DFT results

r²SCAN gives an O atom (bonded to 1 In and 2 Ga; 3.22 Å from the defect) at an O vacancy (charge +2; the missing O was bonded to 1 In and 2 Ga; nearest metals In at 2.1 Å, Ga at 2.2 Å, Ga at 2.4 Å, Ga at 3.0 Å and Ga at 3.7 Å) in amorphous indium gallium oxide with an atomic In:Ga ratio of 1:2 (remark: such values missed their lab check; a learned potential made the glass; includes a lasting rearrangement of the glass) a quadrupole coupling C_Q of ¹⁷O of 4.54 MHz and a field-gradient asymmetry η of 0.41.

HSE06 on r2SCAN geometries predicts that an O atom (bonded to 4 In; 3.01 Å from the defect) at an O vacancy holding two H (charge 0; as two H on metals; the missing O was bonded to 2 In and 2 Zn; nearest metals Zn at 1.9 Å, In at 2.4 Å, Zn at 2.6 Å, In at 2.8 Å and Zn at 3.0 Å) in amorphous indium zinc oxide with an atomic In:Zn ratio of 1:2 (remark: such values missed their lab check; a learned potential made the glass; the sign means little, as η is near 1) has a quadrupole coupling C_Q of ¹⁷O of -2.20 MHz.

r²SCAN gives an O atom (of a hydroxyl; neighbours Ga at 1.90 Å (which has 4 O), Ga at 1.91 Å (4 O); H at 0.973 Å; 0.97 Å from the defect) at an O vacancy holding two H (charge +2; as one H on metal and a hydroxyl; the missing O was bonded to 2 Ga and 1 Zn; nearest metals Ga at 1.8 Å, Ga at 2.1 Å, Zn at 2.5 Å, Ga at 2.9 Å and Ga at 3.1 Å) in amorphous gallium zinc oxide with an atomic Ga:Zn ratio of 5:1 (remark: such values missed their lab check; a learned potential made the glass) a quadrupole coupling C_Q of ¹⁷O of 7.10 MHz and a field-gradient asymmetry η of 0.73.

LAK on r2SCAN geometries predicts that an O atom (bonded to 1 In and 3 Zn; 3.94 Å from the defect) at interstitial H (charge -1; as H on metal; nearest metals Ga at 1.8 Å, In at 1.9 Å, Ga at 2.6 Å, In at 2.8 Å and Zn at 3.5 Å) in amorphous InGaZnO4 (cooled at 3 K/ps) (remark: such values missed their lab check; a learned potential made the glass; usually not the lowest form at this charge; includes a lasting rearrangement of the glass; the sign means little, as η is near 1) has a quadrupole coupling C_Q of ¹⁷O of 2.36 MHz.